Within DFT-HSE06, an O vacancy near the a-Al<sub>2</sub>O<sub>3</sub>/c-In<sub>2</sub>O<sub>3</sub>(001) (bixbyite) interface (0.0 Å into the bixbyite In2O3 from interface 1, at a site bonded to 1 Al + 2 In) (remark: one site in one model; not converged with the cell's size; this method missed its lab check) is found to have a transition level above valence band of bixbyite In2O3 (+2/0) of 2.30 eV, a transition level below conduction band of bixbyite In2O3 (+2/0) of 0.30 eV, a transition level above valence band of amorphous Al2O3 (+2/0) of 2.47 eV and a transition level below conduction band of amorphous Al2O3 (+2/0) of 2.96 eV. An inhibitor layer of CF3COOH (bound by CF3COOH + OH* → C2O2F3* + H2O) on amorphous Al2O3 with 7.2 OH per nm² (1.11 nm² cell, 0.9 molecules per nm²) was studied in r²SCAN+rVV10 (remark: one patch of a glass that a learned potential made; the slab has a lower form), where its highest occupied level of the slab (relative to vacuum) equals -6.74 eV and its lowest unoccupied level of the slab (relative to vacuum) equals -2.13 eV. the gas-phase dissociation HiPr-amd → (CH3)2CHNC(CH3)NH + iPr (parent molecule: N,N'-diisopropylacetamidine) was studied in PBE0-D3(BJ)//ωB97X-D3(BJ) (remark: not checked against measurements), where its bond dissociation energy at 0 K equals 3.25 eV. Within DFT-HSE06, the point defect v<sub>O</sub> in HfSiO<sub>4</sub> (hafnium orthosilicate) in I4<sub>1</sub>/amd (charge -3, spin 1/2, about Cs symmetry, nucleus: Si with 3 O at 1.77 to 1.78 Å and 1 Hf at 2.53 Å, 2.53 Å from the atom with the most spin) (remark: the state is in doubt) is found to have a net spin on the atom (in its Voronoi cell) of 0.225 electrons, a net s spin on the atom (in its PAW sphere) of -0.003 electrons, a net p spin on the atom (in its PAW sphere) of 0.043 electrons and a net d spin on the atom (in its PAW sphere) of 0.018 electrons. Within transition-state theory on HSE06-D3(BJ)//r²SCAN+rVV10, the reaction Mo(cht)(CO)3 → Mo(cht)(CO)2* + CO (Mo(cht)(CO)3 = tricarbonyl(cycloheptatriene)molybdenum) on amorphous TiO<sub>2</sub> surface with an OH density of 4.1 nm⁻² (surface cell area 1.46 nm², p = 10 Pa) (remark: r2SCAN+rVV10 missed its lab check on sticking probabilities; one patch of a glass that a learned potential made; with estimated vibrations) is found to have a Arrhenius activation energy of the reaction from the adsorbed state (250 °C) of 1.71 eV, a log10 of the rate constant of the reaction from the adsorbed state in s⁻¹ (250 °C) of -3.8, a log10 of the reverse rate constant in s⁻¹ (250 °C) of 7.6 and a log10 of the reaction probability per collision (250 °C) of -11.2. Within RPBE ΔSCF on r²SCAN+rVV10 geometries, a surface Co atom (bonded to 9 Co, and to F of the adsorbate; 0.1 Å above the adsorbate-free surface's top heavy atom; one of 4 alike) beside reacted F2 (split into 2 × F (on Co)) on pristine Co(0001) (at a coverage of 1.19/nm²) (remark: its lab check passed, but had no case like this; its calibration, in a metal, may not carry over; other products may be lower; about the mean of a spin-split line) is found to have a core-level Co 2p3/2 binding energy (from the Fermi level, calibrated to one measured line) of 778.11 eV. rutile-structured TiO<sub>2</sub> with Ba-for-Ti and F-for-O substitutions (1 and 2, respectively, per 16-f.u. supercell) (relaxed to zero stress, lowest-energy configuration sampled, SG P1) was studied in r²SCAN+rVV10 (remark: not checked against measurements; the rutile cell is partly reconstructed; the rutile cell can't hold a distortion that may lower it), where its mean bond length of Ti equals 1.943 Å, its shortest bond of Ti equals 1.780 Å, its effective coordination number of Ti equals 5.4, its largest displacement of Ti from its ideal site equals 0.28 Å, its mean bond length of Ba equals 2.418 Å and its shortest bond of Ba equals 2.347 Å. An In atom (bonded to 6 O at 2.12 to 2.30 Å) in InGaZnO<sub>4</sub> with an amorphous structure (quenched sample no. 2, free of defects) was studied in r²SCAN with semicore states (remark: such values missed their lab check, which had only other elements; a learned potential made the glass), where its quadrupole coupling C_Q of ¹¹⁵In equals 123 MHz. A nearest-neighbor Ga<sub>Si</sub>–C<sub>i</sub> pair in Si (silicon) (charge 0, C2v symmetry, local vibrational mode: the highest of 2) was studied in DFT-r2SCAN, where its share of the mode's kinetic energy (on the defect's C) equals 0.82, its share of the mode's kinetic energy (on a Si 1.82 Å from the defect's C, the higher in share of 2 such) equals 0.09, its share of the mode's kinetic energy (on a Si 1.82 Å from the defect's C, the lower in share of 2 such) equals 0.09 and its angle of the motion from a ⟨110⟩ direction (for the defect's C) equals 0 degrees. Within LC-ωPBE + transition-state theory with a kT/h prefactor, an N dangling bond (backed by two Si and one Ga) near the interface of Si3N4 on the polar faces of GaN (1.4 Å into the amorphous Si3N4 from interface 1, the Ga face, (0001), of GaN against Si3N4, total charge 0, reaction: N• + H2 → N-H + H) (remark: one path at one site in one model; the dangling bond's spin starts on another atom; not checked against measurements) is found to have a log10 of the zero-point-corrected forward rate per second (at 125 °C) of 5.0, a log10 of the zero-point-corrected forward rate per second (at 400 °C) of 8.5, a log10 of the zero-point-corrected reverse rate per second (at 125 °C) of 3.4 and a log10 of the zero-point-corrected reverse rate per second (at 400 °C) of 7.5. An O atom (neighbours Ga at 1.90 Å (which has 5 O), In at 2.12 Å (5 O), In at 2.17 Å (5 O), In at 2.35 Å (5 O); 3.16 Å from the defect) at an O vacancy (charge +2; the missing O was bonded to 2 In and 2 Zn; nearest metals In at 2.0 Å, Zn at 2.4 Å, In at 2.7 Å, Zn at 2.8 Å and In at 3.4 Å) in non-crystalline In–Ga–Zn oxide with [In]:[Ga]:[Zn] = 4:1:1 was studied in LAK with a full core hole on r²SCAN geometries (remark: such values missed their lab check; a learned potential made the glass; includes a lasting rearrangement of the glass), where its shift of the onset of the O K-edge absorption (relative to the same atom without the defect) equals -0.08 eV and its shift of the centroid of the O K-edge absorption (relative to the same atom without the defect) equals 0.07 eV. Within DFT-r2SCAN, an ordered alloy with carbon at a site fraction x = 1/8 on the arsenic sublattice of GaAs (gallium(III) arsenide) in F-43m (Ga<sub>8</sub>As<sub>7</sub>C (F-43m), uncharged cell, stretched in the [111] direction with all other strains free to relax) is found to have a shortest Ga-As distance (among the unstrained crystal's neighbours, at the highest stress) of 2.44 Å, a longest Ga-As distance (among the unstrained crystal's neighbours, at the highest stress) of 2.95 Å, a shortest Ga-C distance (among the unstrained crystal's neighbours, at the highest stress) of 2.05 Å and a longest Ga-C distance (among the unstrained crystal's neighbours, at the highest stress) of 2.21 Å. a vacuum-separated ZrO<sub>2</sub> (111) slab containing 5 cation planes and constructed from the non-centrosymmetric orthorhombic structure (space group Pca2_1) (c as the polar axis, uptake of 2 H<sub>2</sub>O per surface in a 46 Å² cell) was studied in r²SCAN+rVV10 (remark: not checked against measurements; includes the effect of the field from its faces' net charge; it may have no barrier to the lower form; only metastable), where its excess stress per face along the cell's 7.17 Å edge (positive if tensile) equals 0.33 N/m, its excess stress per face perpendicular to the cell's 7.17 Å edge (positive if tensile) equals 0.59 N/m and its magnitude of the shear excess stress per face along the cell's 7.17 Å edge equals 0.51 N/m. interstitial O in a heterostructure of amorphous HfO<sub>2</sub> between TaN(001) electrodes (separation of 1.9 Å from the electrode's top atomic plane facing interface 2, areal concentration 8.0×10¹³ cm⁻²) was studied in LAK (remark: one site in one model; includes a wider rearrangement of the stack; not checked against measurements), where its formation energy at the electrode's Fermi level (against O2 molecules) equals -3.71 eV. the reaction Ru(MeCp)2(g) + 32/3 H2(g) → Ru(s) + 19/6 C2H4(g) + 17/3 CH4(g) was studied in r²SCAN+rVV10//rev-vdW-DF2 (remark: this method missed its lab check, putting depositions too far uphill), where its electronic reaction energy equals -6.16 eV, its reaction free energy with each gas at 1 bar (200 °C) equals -3.88 eV, its reaction free energy with each gas at 1 bar (300 °C) equals -3.72 eV and its reaction free energy with each gas at 1 bar (400 °C) equals -3.52 eV. monoclinic (P21/c) ZrO2 with Ce on 6.25% of the cation sites (clamped to the polar phase's (111) plane at +3% biaxial strain, in its own lowest orientation, one quasi-random Zr30Ce2O64 cell) was studied in DFT-PBEsol (remark: not checked against measurements), where its mean static permittivity (at fixed strain) equals 23.5, its static permittivity normal to the film (at fixed strain, with its long axis at about 55° to the film's normal, its twofold axis at about 55° to the film's normal and the normal within its obtuse angle) equals 23.6, its mean optical permittivity equals 5.61, its lowest principal static permittivity (at fixed strain) equals 19.4, its middle principal static permittivity (at fixed strain) equals 24.6 and its highest principal static permittivity (at fixed strain) equals 26.5.